First-principles data

Q: What does r²SCAN give for S in place of Si at the interface of TiN(001) on Si(001) (1.35×10¹⁴ per cm²) (remark: a lone dopant may differ; an idealized interface; this method failed its lab check)?
A: The segregation energy from bulk Si is -3.21 eV and the change in n-type Schottky barrier height (doped − undoped) is 0.04 eV.

Task: estimate the r²SCAN+rVV10 with HSE06 band edges result for Ni(110) on top of AlInAs2(100) [zincblende (110)] (remark: this method failed a lab check: a barrier's change between two metals on one substrate).
Answer: Ec − EF at the interface 0.59 eV and EF − Ev at the interface 0.81 eV